Nb2CuC (P63/mmc) | DFT (r2SCAN) | volume-specific absorption cross-section σ_abs/V of a small sphere in H₂O (400–700 nm): 12 μm²/μm³ | volume-specific absorption cross-section σ_abs/V of a small sphere in H₂O (700–1350 nm): 5.6 μm²/μm³
BaSr2SbN (P4/mmm) | r²SCAN+rVV10 | volume-specific absorption cross-section σ_abs/V of a small sphere in H₂O (400–700 nm): 8.3 μm²/μm³ | volume-specific absorption cross-section σ_abs/V of a small sphere in H₂O (700–1350 nm): 1.6 μm²/μm³
Sc5In2 (#166) | DFT (r2SCAN) | volume-specific absorption cross-section σ_abs/V of a small sphere in H₂O (400–700 nm): 18 μm²/μm³ | volume-specific absorption cross-section σ_abs/V of a small sphere in H₂O (700–1350 nm): 5.8 μm²/μm³
Sc3RuAu2 (#123) | DFT (r2SCAN) | volume-specific absorption cross-section σ_abs/V of a small sphere in H₂O (400–700 nm): 21 μm²/μm³ | volume-specific absorption cross-section σ_abs/V of a small sphere in H₂O (700–1350 nm): 7.4 μm²/μm³
Ca2Rh12Si7 (P-6) | DFT (r2SCAN) | volume-specific absorption cross-section σ_abs/V of a small sphere in H₂O (400–700 nm): 16 μm²/μm³ | volume-specific absorption cross-section σ_abs/V of a small sphere in H₂O (700–1350 nm): 4.6 μm²/μm³
Ba2RuPdGa6 (#166) | DFT (r2SCAN) | volume-specific absorption cross-section σ_abs/V of a small sphere in H₂O (400–700 nm): 15 μm²/μm³ | volume-specific absorption cross-section σ_abs/V of a small sphere in H₂O (700–1350 nm): 6.2 μm²/μm³
LaSc5In6 (#71) | DFT (r2SCAN) | volume-specific absorption cross-section σ_abs/V of a small sphere in H₂O (400–700 nm): 16 μm²/μm³ | volume-specific absorption cross-section σ_abs/V of a small sphere in H₂O (700–1350 nm): 4.3 μm²/μm³
YSc2P3 (#71) | DFT (r2SCAN) | volume-specific absorption cross-section σ_abs/V of a small sphere in H₂O (400–700 nm): 13 μm²/μm³ | volume-specific absorption cross-section σ_abs/V of a small sphere in H₂O (700–1350 nm): 4.0 μm²/μm³
Sc3Pt (Pnma) | DFT (r2SCAN) | volume-specific absorption cross-section σ_abs/V of a small sphere in H₂O (400–700 nm): 20 μm²/μm³ | volume-specific absorption cross-section σ_abs/V of a small sphere in H₂O (700–1350 nm): 5.2 μm²/μm³
Co2CuAl3 (#123) | DFT (r2SCAN) | volume-specific absorption cross-section σ_abs/V of a small sphere in H₂O (400–700 nm): 18 μm²/μm³ | volume-specific absorption cross-section σ_abs/V of a small sphere in H₂O (700–1350 nm): 5.8 μm²/μm³
BaMg2CoGa (#123) | DFT (r2SCAN) | volume-specific absorption cross-section σ_abs/V of a small sphere in H₂O (400–700 nm): 14 μm²/μm³ | volume-specific absorption cross-section σ_abs/V of a small sphere in H₂O (700–1350 nm): 5.4 μm²/μm³
B2 NdTl | DFT (r2SCAN) | volume-specific absorption cross-section σ_abs/V of a small sphere in H₂O (400–700 nm): 17 μm²/μm³ | volume-specific absorption cross-section σ_abs/V of a small sphere in H₂O (700–1350 nm): 3.7 μm²/μm³